{"compound": "C", "space_group": "Fd-3m", "system": "substitutional hafnium, neutral point defects, number density 1·10²⁰ cm⁻³", "method": "r2SCAN + T-matrix and Boltzmann transport", "remark": "this method missed its lab check", "suppression of the phonon thermal conductivity at 300 K [%]": 86, "increase in inverse thermal conductivity at 300 K [m K/kW]": 2.6}